DFT results

| compound | system | theory | remark | result |
|---|---|---|---|---|
| PtSi(001)/Si(001) interface with Sc substituted for Pt | 0.84×10¹⁴ per cm² | DFT-r2SCAN | another sort of site lies lower; an idealized interface; this method failed its lab check | E_seg (relative to bulk PtSi) -1.61 eV |
| P in place of Si at the interface of TiC(111) on 4H-SiC(0001) | 0.76×10¹⁴ per cm² | DFT-r2SCAN | the reference site may not be converged; an idealized interface; this method failed its lab check on Si and Ge | segregation energy from bulk 4H-SiC -1.47 eV |
| N-for-Ge or N-for-Si substitution at the heterointerface of SiO2 on (001)-oriented Si0.5Ge0.5 | 0.81×10¹⁴ per cm² | DFT-r2SCAN | another sort of site lies lower; an idealized interface; this method failed its lab check | E_seg (relative to bulk Si0.5Ge0.5) -1.95 eV; dopant-induced potential step at the SiO2/Si0.5Ge0.5 interface (positive when SiO2 bands rise relative to Si0.5Ge0.5) -0.05 eV |
| As in place of N at the interface of AlN on GaN(0001) | 0.71×10¹⁴ per cm² | DFT-r2SCAN | - | E_seg (relative to bulk GaN) 0.00 eV; E_seg (relative to bulk AlN) -1.44 eV; shift of the VBO and CBO (AlN − GaN) -0.06 eV |
| C49-TiSi2(010)/Si0.5Ge0.5(001) interface with N substituted for Ge or Si | 1.62×10¹⁴ per cm² | DFT-HSE06 | another sort of site lies lower; an idealized interface; the same calculation in r2SCAN failed its lab check | E_seg (relative to bulk Si0.5Ge0.5) -2.44 eV; dopant segregation energy, C49-TiSi2 bulk to interface -2.35 eV; dopant partitioning energy, C49-TiSi2 relative to Si0.5Ge0.5 -0.08 eV; ΔSBH for electrons (doped − undoped) -0.01 eV |
| Sb_Ge at the NiGe(212)/Ge(001) interface | 1.55×10¹⁴ per cm² | DFT-r2SCAN | the contact is strongly strained; the reference site may not be converged; an idealized interface; this method failed its lab check | ΔE_seg (bulk Ge → interface) -1.13 eV; E_seg (relative to bulk NiGe) -0.58 eV; E(impurity in NiGe) − E(impurity in Ge) -0.54 eV |
| N in place of C at the interface of TiC(111) on 4H-SiC(0001) | 3.05×10¹⁴ per cm² | DFT-r2SCAN | the reference site may not be converged; a lone dopant may differ; an idealized interface; this method failed its lab check on Si and Ge | segregation energy from bulk 4H-SiC -2.26 eV; E_seg (relative to bulk TiC) 0.20 eV; ΔE_part (4H-SiC → TiC) -2.46 eV |
| Al in place of Si at the interface of Ti3SiC2(0001) on 4H-SiC(0001) | 0.76×10¹⁴ per cm² | DFT-r2SCAN | the reference site may not be converged; an idealized interface; this method failed its lab check on Si and Ge | segregation energy from bulk 4H-SiC -0.46 eV; E_seg (relative to bulk Ti3SiC2) -0.24 eV |